Calculated properties

| Formula | Space group | Case | Method | Remark | Result |
|---|---|---|---|---|---|
| 4H-SiC(0001) with 1 ML of OH (one atop each surface Si) | - | reaction O-H* + MoF6 → O-MoF5* + HF, cell footprint 0.98 nm² | r2SCAN+rVV10 | not checked against measurements; on the hexagonally stacked one of this polytype's two terraces | ΔE_rxn (separated reactants → adsorbed products) -0.44 eV; energy of the separated products relative to the separated reactants 0.03 eV; desorption energy E_des of the gas-phase product 0.47 eV |
| bare Cu(111) | - | reaction [C2H3O2]* + Hf(MeCp)2Me(OMe) → Me* + [C2H3O2]Hf(MeCp)2(OMe)* (Hf(MeCp)2Me(OMe) = methoxo(methyl)bis(methylcyclopentadienyl)hafnium) at a full inhibitor layer of acetic acid (bound by AcOH → C2H3O2* + ½ H2; 6.7 per nm²), 1.48 nm² cell | rev-vdW-DF2//r2SCAN+rVV10 | not checked against measurements; a product has no bond to the surface, and might desorb | ΔE_rxn (separated reactants → adsorbed products) -0.84 eV |
| the reaction Al(N(CH3)2)F2* → Al(N(CH3)2)F* + F* on Al/Rh-terminated RhAl(110) | - | - | optB88-vdW//rev-vdW-DF2 | this method puts whole depositions too far uphill | reaction energy at infinite separation of the adsorbed species 0.67 eV |
| tantalum hemicarbide (Ta2C) | No. 164 | neutral Ta vacancy (VTa), rich limits from the elemental reference phases or the onset of spontaneous vacancy formation, neglecting secondary compound phases | RPBE on r2SCAN geometries | not checked against measurements | E_f (Ta-rich) 5.16 eV; E_f (C-rich) 4.17 eV |
| zirconium monosilicide (ZrSi) | No. 63 | random substitution of silicon by zirconium, 12% of Si sites, equivalent to 6.2 per 100 total lattice sites, no thermal vibrations, isotropic average | LDA + Kubo-Greenwood on PBEsol geometries | not checked against measurements | electrical resistivity in the T → 0 limit 166 micro-ohm cm; specific residual resistivity of the defects ρ_0/c 27 μΩ cm per % of sites |
| transition state of the gas-phase protolysis Mo(CH2CHCH2)Cp(CO)2 + HCOOH → Mo(HCOO)Cp(CO)2 + CH3CHCH2 | - | via the spin-singlet route | ωB97X-D3(BJ) | - | r(Mo–C) for the bond being broken 2.16 Å; Mayer bond order (MBO) of the Mo–C bond being broken 1.78; r(H–O) for the bond being broken 1.58 Å; Mayer bond order (MBO) of the H–O bond being broken 0.22; length of the developing molybdenum–oxygen bond 3.45 Å; MBO(Mo···O) for the bond being formed 0.07 |
| Rh | Fm-3m | Br trapped at a vacancy, Br next to 12 Rh | DFT-r2SCAN | - | Br Bader charge -0.20 e; Br Bader volume 15.4 Å³ |
| cobalt–arsenic neutral-atom pair in isolation | - | most stable electronic state found within the spin-unrestricted approach | scalar-relativistic PBE0 | unlike r2SCAN's | net unpaired electron count at an internuclear distance of 0.45 Å 0.00 |
| zinc-blende aluminium phosphide | No. 216 | F-on-P substitution (FP), charge-neutral defect, F relaxed from the lattice site to an interstitial-like position next to a vacancy | DFT-PBEsol | - | F–Al distance for the 2 nearest Al atoms among the neighbors of F and of its initial site 1.87 Å; F–Al stretching force constant for the 2 nearest Al atoms among the neighbors of F and of its initial site 3.9 eV/Å²; distance r(F–Al) to the 3rd–4th nearest Al (counting atoms neighbouring F or its initial position) 3.07 Å; longitudinal spring constant between fluorine and its 3rd through 4th nearest aluminum atoms among the neighbors of its relaxed and initial positions 0.2 eV/Å² |
| In-Zn-O in the amorphous phase (In:Zn at. ratio 1:1) | - | O atom (bonded to 3 In and 1 Zn at 1.90 to 2.58 Å), quenched structure 3, no defects | r2SCAN with semicore states | such values missed their lab check; a learned potential made the glass; the sign means little, as η is near 1 | nuclear quadrupole coupling constant C_Q of ¹⁷O 2.81 MHz |
| the gas-phase dissociative electron attachment e⁻ + HfCl3(Me-amd) → HfCl2(Me-amd) + Cl⁻ | - | Me-amd: N,N'-dimethylacetamidinato | B2GP-PLYP-D3(BJ)//ωB97X-D3(BJ) | not checked against measurements | thermodynamic energy threshold E_thr at 0 K 1.77 eV |
| amorphous HfO2 slab terminated by 6.7 F per nm² | - | inhibitor layer of aniline (bound by aniline → aniline*), 1.19 nm² supercell, coverage of 0.8 molecules/nm² | r2SCAN+rVV10 | one patch of a glass that a learned potential made; the slab has a lower form | mean N–Hf bond distance between adsorbate and surface 2.37 Å; average Bader partial charge of the largest surface-bound fragment of a molecule 0.12 e; change in the cell's dipole moment from the uninhibited surface (positive if its positive end points outward) 0.32 e Å |